We ran r²SCAN+rVV10 on a surface Si atom (bonded to H and 3 N; 0.3 Å below the adsorbate-free surface's top heavy atom) beside intact adsorbed SiHMe3 on bare β-Si3N4(0001) (coverage 0.67 per nm²) (remark: the surface is metastable, as it has a lower form; at best metastable, as a reacted form is lower) and found that its bond length Si-H is 1.60 Å, its shortest bond length Si-N is 1.62 Å and its longest bond length Si-N is 1.79 Å.

We ran r²SCAN+rVV10 on a Si atom (in Cl2HSi; bonded to H and 2 Cl, and to O of the surface) of reacted SiHCl3 (split into Cl2HSi (on O) and Cl (on La)) on hydroxylated hexagonal La2O3(0001), with 10.0 OH per nm² (coverage 0.83 per nm²) (remark: one of several forms of this termination; the surface is metastable, as it has a lower form; other products may be lower) and found that its bond length Si-H is 1.48 Å, its shortest bond length Si-Cl is 2.06 Å, its longest bond length Si-Cl is 2.07 Å, its bond length Si-O (to the surface) is 1.58 Å and its height above the adsorbate-free surface's top heavy atom is 1.6 Å.